Within GGA-PBEsol, the band of the Si-O stretch of OH bonded to Si (one mode per cell) at the reacting site before the step O-HfCl(OH)2* + H2O → O-Hf(OH)3* + HCl (earlier: HfCl4 binds at O-H and loses Cl as HCl, then H2O replaces the grafted group's Cl with OH, releasing HCl (twice)) on hydroxylated (101) face of α-cristobalite SiO2 with 4.9 OH nm⁻² present as single silanols (1.6 nm² cell) is found to have a d_avg of the bonds involved in the stretching mode of 1.624 Å.